Calculated properties

DFT (PBEsol) run on orthorhombic CrNb2CN2 [Immm, no. 71], (010) biaxial strain, ε = -1.5% finished: average volume per atom = 9.8 A^3/atom